* amorphous HfO2 surface bearing 6.7 OH groups per nm², reaction [I]* + Hf(NMe2)4 → NMe2* + [I]Hf(NMe2)3 (Hf(NMe2)4 = tetrakis(dimethylamido)hafnium) at a full inhibitor layer of iodoethane (bound by EtI → C2H5* + I*; 1.7 per nm²), 1.19 nm² slab cell, gas phase at 10 Pa: transition-state theory on HSE06-D3(BJ)//r2SCAN+rVV10 (remark: not checked against measurements; crowded by its periodic images; from a constrained structure, not a true saddle; one patch of a glass that a learned potential made; the constraint may raise the top; with estimated vibrations) log10(k/s⁻¹) from the adsorbed state at 250 °C 8.2
* ScF3(100), fivefold site, reaction Sc* + F* + Sn(acac)2(g) → Sc(acac)* + SnF(acac)(g) at a top Sc atom (originally bonded to 5 F), 1.62 nm² supercell: ωB97M-V//r2SCAN+rVV10 (remark: not checked against measurements) ΔE of ligand uptake -1.14 eV
* ruthenium metal in P63/mmc, No. 194, (0001)[1-100] shear at a constant hydrostatic pressure of 4 GPa, other stress components relaxed, stress and strain relative to the hydrostatic state: PBEsol Cauchy shear stress at 17.5% shear strain 10.5 GPa
* gaseous trimethylborane (BMe3), C atom (bonded to 3 H and B; one of 3 alike), isolated molecule: RPBE ΔSCF on r2SCAN+rVV10 geometries C 1s binding energy (referenced to the vacuum level, calibrated to one measured line) 289.88 eV, E_B(C 1s) − E_B(C 1s of C bonded to 4 H in gas-phase CH4) -0.96 eV
* hafnium orthosilicate in I41/amd, No. 141, complex formed by a titanium-on-hafnium substitution and interstitial hydrogen (Ti_Hf–H_i), charge +1, C1 symmetry, atom: the defect's H, with 1 O as neighbours: r2SCAN on-site IFC along the stiffest principal axis (rest of the lattice fixed) 39.7 eV/Å², on-site force constant along the intermediate principal axis (all other atoms fixed) 4.64 eV/Å², on-site force constant along the softest direction (all other atoms fixed) 1.94 eV/Å², E_ZP(H) − E_ZP(D) in the harmonic approximation 90 meV
* rutile TiO2 with 4 La for Ti and 2 O vacancies in 8 formula units, lowest arrangement found, stress-free, space group Cc, the ideal rutile cell's axes a ≤ b: LDA (remark: the same calculation in r2SCAN+rVV10 missed its lab check; the rutile cell is probably only metastable; the rutile cell is partly reconstructed; undoped rutile TiO2 comes out much too soft) frequency of the a-polarised soft phonon 127 cm⁻¹, soft-mode frequency ω_s in the b direction 127 cm⁻¹, soft-mode frequency along the c axis 146 cm⁻¹, a-axis soft-mode contribution normalized to the a-axis ionic dielectric constant 0.17, soft-mode dielectric strength normalised to the sum over all polar phonons (E ∥ b) 0.17, soft-mode fraction of the ionic dielectric tensor component ε_ion,cc 0.14
* non-crystalline InGaZnO4 formed by cooling at 3 kelvin per picosecond, O atom (neighbours Ga at 1.88 Å (which has 4 O), In at 2.22 Å (6 O), In at 2.28 Å (5 O), In at 2.31 Å (6 O)), defect-free, melt-quenched sample 2, broadened by 1 eV, energy scale aligned to the experimental peak of ZnO: r2SCAN with half a core hole (remark: not checked against measurements; a learned potential made the glass) O K-edge absorption cross section at the 1st of 2 peaks 1.14 Mb, O K-edge XAS intensity at the top of peak 2 of 2 (as a cross section) 1.29 Mb
* the transition state for diffusion of H into the stepped Ir(211) surface, 1.4 H atoms/nm², between its most stable site up to 2.15 Å deep and that 2.15 to 4.3 Å deep: rev-vdW-DF2 perpendicular height of hydrogen measured from the outermost atoms of the clean surface -2.63 Å, shortest H–Ir distance 1.72 Å, Bader net atomic charge Q(H) -0.09 e
* BN in P63mc, slip by 1/3[-12-10] on (10-10), between atomic planes 0.73 Å apart, between its closer planes: LDA on r2SCAN geometries (remark: not checked against measurements) unstable stacking-fault energy, relaxed only along the normal 4930 mJ/m²
* GaCl3 on unpassivated, bare Rh(111), molecularly adsorbed at 1.01 per nm²: rev-vdW-DF2 (remark: at best metastable, as a reacted form is lower in r2SCAN+rVV10) shortest bond from adsorbate Ga to surface Rh 2.39 Å
* rutile-type TiO2 with 2 substitutional Al on the Ti sublattice and 1 vacancy on the O sublattice per 8-formula-unit cell, single SQS, relaxed to zero stress, space group Cm, ideal rutile axes a ≤ b, single domain, 0 K, constant strain: r2SCAN+rVV10 with PBEsol's Born charges and ε∞ (remark: this method missed its lab check; undoped rutile TiO2 comes out much too soft) avg. static dielectric constant κ 40.4, a-axis static dielectric constant 43.6, static permittivity ε_b 43.6, ε_c(0) 34.0
* MoO2I2 on Mo(110): RPBE//rev-vdW-DF2 (remark: the same calculation in rev-vdW-DF2 missed its lab check) adsorption energy (negative values indicate binding) -4.01 eV, formation energy referenced to solid Mo and gas-phase HI, H2O and H2 -4.84 eV
* aqueous cleavage of the Si-O bond of SiF2-O in the ring SiF2O(SiH2O)4 (a cluster model of SiO2) by OH⁻, extra explicit waters: 3, etchant: 1 M, mechanism: associative: ωB97M-V/SMD//B3LYP-D4 (remark: this method missed its lab check) free energy of the pre-reaction complex with respect to the isolated reactants at 25 °C 34.1 kJ/mol, free energy of the adduct intermediate relative to the isolated reactants at 25 °C -65.5 kJ/mol, free energy of the second transition state (Si–O bond breaking) relative to the isolated reactants at 25 °C 0.9 kJ/mol, G(product complex) − G(separated reactants) at 25 °C -51.1 kJ/mol
* amorphous TiO2 surface bearing 4.1 OH groups per nm², reaction O-H* + Hf(NMe2)4 → O-Hf(NMe2)3* + HNMe2 (Hf(NMe2)4 = tetrakis(dimethylamido)hafnium) at a full inhibitor layer of 3-hexyne (bound by hexyne + H* → C6H11*; 2.7 per nm²), less one molecule per cell,, 1.46 nm² slab cell, gas phase at 10 Pa: transition-state theory on optB88-vdW//r2SCAN+rVV10 (remark: not checked against measurements; from a constrained structure, not a true saddle; one patch of a glass that a learned potential made; the top may be a constrained point on the way into the layer; with estimated vibrations) Arrhenius activation energy at 250 °C, relative to the adsorbed state 0.49 eV, log10(k/s⁻¹) from the adsorbed state at 250 °C 7.3, base-10 logarithm of the reverse rate coefficient in s⁻¹ at 250 °C -2.6, log10 of the reaction probability at 250 °C -2.0
* amorphous Al2O3 with 7.2 OH per nm², tricarbonyl(trimethylenemethane)ruthenium adsorbed on a full inhibitor layer of (dimethylamino)trimethylsilane (bound by SiMe3(NMe2) + H* → SiC3H9* + C2H7N; 2.7 per nm²), less one molecule per cell,, 1.11 nm² cell, gas at 10 Pa: transition-state theory on optB88-vdW//r2SCAN+rVV10 (remark: not checked against measurements; one patch of a glass that a learned potential made; the slab has a lower form; with estimated vibrations) log10 θ_eq of the intact molecule at 250 °C, neglecting reactions -5.3
* lutetium-doped wurtzite GaN (41.7% of cation sites), zero external stress, random alloy modelled by one Ga28Lu20N48 SQS: PBEsol (remark: the same calculation in r2SCAN+rVV10 missed its lab check) ε_∞,⊥ 6.41, ion-clamped dielectric constant parallel to c 6.60